Simulation summary

A surface Ga atom (bonded to 3 As, and to Cl of the adsorbate; 0.4 Å below the adsorbate-free surface's top heavy atom) beside reacted Si2Cl6 (split into Cl5Si2 (on As) and Cl (on Ga)) on bare In0.5Ga0.5As(110) (coverage 0.69 per nm²) was studied in PBEsol ΔSCF on r²SCAN+rVV10 geometries (remark: its lab check passed, but had no case like this; the alloy is an ordered stand-in; other products may be lower), where its core-level Ga 2p3/2 binding-energy shift (relative to the substrate's own line) equals 0.10 eV.